Calculated properties

HSE06 gives Sr$_{4}$SbSe$_{2}$Cl (space group I4/mmm) a calculated min. direct gap of 1.72 eV, a calculated band gap including spin-orbit coupling of 1.55 eV and a calculated SOC-corrected minimum direct gap of 1.57 eV.

r2SCAN+rVV10 gives Rb5KI6 (space group C2/m) a calculated min. direct gap of 4.44 eV and a calculated band gap including spin-orbit coupling of 4.13 eV.